{"compound": "thermal ALD of RhAl on Al/Rh-terminated RhAl(110) using Rh(acac)3 followed by AlH(CH3)2", "system": "doses: 10 Pa for 2 s then 100 Pa for 10 s, with 5 s purges, acac: acetylacetonate", "method": "a mean-field microkinetic model on RPBE//rev-vdW-DF2 (worse than guessing on published processes)", "remark": "this model missed its lab check; the model has no sink for the precursor's carbon, so any that stays limits growth; the cycles deposit an excess of the co-reactant's metal, with solid C favoured; the co-reactant alone keeps depositing its own metal", "net GPC (Al, 400 °C) [atoms/nm²]": 7.2}
{"compound": "one Si atom on free-standing graphene with one divacancy (V2)", "method": "rev-vdW-DF2 on r2SCAN+rVV10 geometries", "remark": "barely checked against measurements; bonds of the sheet break open", "deepest-site energy referenced to an adatom on the defect-free sheet [eV]": -6.88}
{"compound": "monoclinic zirconia", "space_group": "P21/c", "system": "Sr_Zr–H_i pair, lowest formation energy configuration for each q", "method": "DD-r2SCAN", "remark": "the pair may not be bound; not checked against measurements", "minimum principal component of the elastic dipole tensor, charge state -3, Fermi level at the valence band maximum (positive for expansion) [eV]": 16.3, "P_2 (principal elastic dipole components ordered P_1 ≤ P_2 ≤ P_3, positive = expansive), q = -3, E_F = E_VBM [eV]": 18.1, "highest principal component of the elastic dipole tensor, P_max (charge state -3, Fermi level at the valence band maximum, positive for expansion of the host) [eV]": 30.0}
{"compound": "gallium antimonide-I", "system": "Ga_Sb–H_i pair, charge -1, Cs but nearly C3v symmetry, local vibrational mode: the 4th highest of 5, mostly of atoms other than the defect's H", "method": "DFT-r2SCAN", "harmonic wavenumber [cm⁻¹]": 271}
{"compound": "aqueous cleavage of the Sn-O bond of Sn(OH)3-OIn(OH)2(H2O) (a cluster model of an oxide of In, Ga, Zn or Sn, such as IGZO or ITO) by HF with H3O⁺", "system": "microsolvated by 3 additional H2O, c(preassociated etchant) = 1 mol/L, entering ligand first adds to the metal center", "method": "ωB97M-V/C-PCM//B3LYP-D4", "remark": "this method missed its lab check; includes the metal's uptake of water; the metal may hold too few waters; forms with a further bridge, which can be much lower, were left out", "free-energy difference at 25 °C (first intermediate, with the bond intact and a non-water entering group attached to the metal, minus separated reactants) [kJ mol⁻¹]": -193.2, "Gibbs energy of the 2nd intermediate with respect to the infinitely separated reactants at 25 °C (bond retained, new group other than water coordinated to the metal) [kJ mol⁻¹]": -140.3, "G_rel of the 3rd TS (Sn-O bond-breaking step, T = 25 °C, zero at isolated reactants) [kJ mol⁻¹]": -146.1, "product-complex free energy at 25 °C, referenced to the free reactants [kJ mol⁻¹]": -181.4}
{"compound": "amorphous ternary oxide containing gallium and zinc in a mole ratio of 1 to 1", "system": "O atom (bonded to 2 Ga and 1 Zn at 1.85 to 1.96 Å), undefected host, quenched structure no. 8", "method": "HSE06 on r2SCAN geometries", "remark": "such values missed their lab check; a learned potential made the glass", "C_Q (e²qQ/h) of ¹⁷O [MHz]": 5.32}
{"compound": "(Al, P) co-doped monoclinic HfO2 (P21/c) with 9.38% Al and 9.38% P on the cation sites", "system": "stress-free, Hf26Al3P3O64 SQS supercell, one configuration", "method": "DFT-HSE06", "remark": "not checked against measurements", "mean optical dielectric constant": 3.99}
{"compound": "bare SrO-terminated tetragonal SrTiO3(001) after adsorption of 2.5 HF per nm²", "system": "1.21 nm^2 surface supercell", "method": "HSE06//r2SCAN+rVV10", "VBM of the upper half of the slab vs. vacuum [eV]": -6.37, "LUMO level of the upper half of the slab relative to vacuum [eV]": -2.63}
{"compound": "zincite (zinc oxide)", "system": "C_O center, total spin moment of 1 μB in the +3 charge state and 0 μB in the +2 charge state, with a metastable structure in the +3 charge state", "method": "HISS", "remark": "one charge is never the lowest (negative U); such barriers missed their lab check, and real ones can be far lower", "height of the crossing point above the initial-state minimum in the configuration coordinate diagram, electron capture at q = +3 [eV]": 0.21, "Marcus barrier for conduction-band electron capture by the +3 charge state [eV]": 0.13, "classical activation energy for hole capture at charge +2, from the CC diagram [eV]": 0.05, "Marcus hole-capture barrier, q = +2 [eV]": 0.03}
{"compound": "α-alumina", "system": "F_O–H_i pair, total spin moment of 1 μB in the +3 charge state and 0 μB in the +2 charge state, with a metastable structure in the +3 charge state", "method": "DFT-r2SCAN", "remark": "the pair isn't bound at some charges; one charge would lose its carrier to a band; such values missed their lab check", "effective phonon frequency ħΩ for charge state +3 in the +3/+2 configuration coordinate diagram [meV]": 48, "lattice relaxation energy in charge state +2, starting from the relaxed structure of charge state +3 [eV]": 1.29, "Huang–Rhys factor on the q = +2 potential energy surface, starting from the q = +3 structure": 18, "effective phonon frequency ħΩ for charge state +2 in the +3/+2 configuration coordinate diagram [meV]": 62, "spectral width of the emission at T = 0 K (e⁻ capture, initial q = +3) [eV]": 0.79}
{"compound": "layered hexagonal (held flat) ZnO with Be on 25% of the cation sites", "system": "clamped to the wurtzite phase's (0001) plane at -1% biaxial strain, one quasi-random Zn36Be12O48 cell", "method": "HSE06 on r2SCAN+rVV10 geometries", "remark": "not checked against measurements", "energy difference from the wurtzite film, E − E_film(wurtzite) [meV per formula unit]": 253.7}
{"compound": "aluminum", "space_group": "Fm-3m", "system": "F_i–V_Al pair", "method": "RPBE + defect scattering theory", "dilute-limit defect resistivity per at.% [μΩ cm per at.%]": 3.36}